First-principles data

Within r2SCAN+rVV10, K3LuBr6 [P2_1/c, #14] is found to have an energy of formation of -2.04 eV per atom.

Within r2SCAN, ZrRh3B2 [P6/mmm, #191] is found to have an energy of formation of -0.68 eV per atom.

Within PBE, VIr3 [Pm-3m, #221] is found to have a shear modulus of 217 GPa and a Young's modulus of 532 GPa.

Within r2SCAN, YMgSi [Pnma, #62] is found to have a shear modulus of 53 GPa and a Young's modulus of 129 GPa.

MgNi3B2 [P6_222, #180] was studied in r2SCAN, where its volume equals 9.8 Å³ per atom.

Cs2CuB2O5 [Cc, #9] was studied in r2SCAN, where its volume equals 15.8 Å³ per atom.

CaBeSi [P6_3/mmc, #194] was studied in r2SCAN+rVV10, where its density equals 2.26 g/cm³, its cohesive energy equals 4.05 eV/atom and its states at Fermi level equals 0.212 per eV per atom.

Within r2SCAN+rVV10, cobalt dioxide [Pnma, #62] is found to have an energy of formation of -1.16 eV per atom.

Within r2SCAN, ScMnH8 [P-42m, #111] is found to have a volume of 6.5 Å³ per atom.

NaZn2InSn [P4/nmm] was studied in r2SCAN, where its energy of formation equals -0.07 eV per atom.

Within r2SCAN+rVV10, AgCuIBr [R3m, #160] is found to have a net moment of 0.00 μB per atom.

Sc3Ta5V16 [P-43m, #215] (spin-restricted) was studied in r2SCAN, where its volume equals 15.5 Å³ per atom.

Within r2SCAN, Ti3Fe8Al [P3m1, #156] is found to have a net moment of 1.18 μB per atom.

Within r2SCAN, LiSr3NbO6 [R-3c] is found to have a volume of 14.1 Å³ per atom.

Within r2SCAN, LiMnP [Pnma] is found to have a largest atomic moment of 3.68 μB, a magnetisation of 0.00 T and a lead of parallel spins over the best other order of -475 meV per magnetic atom.

Within r2SCAN, AcCuNb2O7 [P2/m, #10] is found to have a net moment of 0.00 μB per atom.